DFT results

With GGA-PBE, we obtain for tungsten at the niobium position (W_{Nb}) (site 2 of 2) in potassium barium niobium oxide KBa2Nb3O9 (P-3m1, No. 164) (11.1% W doping) a density of states within about 0.4 eV of the Fermi energy of 0.213 states/eV per atom.

Calculations on vanadium at the molybdenum position (15-fold site) in Fe7Mo6 intermetallic (R-3m, No. 166) (16.7% V doping) with GGA-PBEsol (remark: doubtful) yield a density of states within about 0.4 eV of the Fermi energy of 1.216 states/eV per atom, an electron spin polarization in an energy window around EF of -6.93 %, a total magnetic moment per cell of 2.762 μ_B and a maximum atom-resolved spin moment of 1.044 μ_B.

Calculations on Cr3Si-type AlMo3 with LDA yield a density of states within about 0.4 eV of the Fermi energy of 0.413 states/eV per atom, a polycrystalline shear modulus in the Voigt-Reuss-Hill approximation of 131.6 GPa, a modulus of elasticity (Hill average) of 335.5 GPa, a second-order elastic constant C11 of 475.4 GPa, a second-order elastic constant C12 of 134.1 GPa and a second-order elastic constant C44 of 110.5 GPa.

With GGA-PBEsol, we obtain for a neutral N vacancy (next to 6 V) in WV6N7 (R-3) (28-atom cell) a density of states within about 0.4 eV of the Fermi energy of 0.571 states/eV per atom.

With GGA-PBE, we obtain for body-centered cubic columbium (remark: doubtful) a density of states within about 0.4 eV of the Fermi energy of 1.410 states/eV per atom.

With GGA-PBEsol, we obtain for a neutral sodium-on-palladium antisite defect (Na_{Pd}) in sodium palladium oxide NaPd3O4 (Pm-3n, No. 223) (supercell size: 32 atoms) (remark: doubtful) a density of states within about 0.4 eV of the Fermi energy of 0.535 states/eV per atom.

With LDA+SOC, we obtain for YB2C2 (P4/mbm, No. 127) a density of states within about 0.4 eV of the Fermi energy of 0.165 states/eV per atom.

With GGA-PBEsol, we obtain for Mn2AgAl intermetallic (P4/mmm, No. 123) (remark: not the ground state) a density of states within about 0.4 eV of the Fermi energy of 0.802 states/eV per atom, an electron spin polarization in an energy window around EF of -33.73 % and a maximum atom-resolved spin moment of 2.698 μ_B.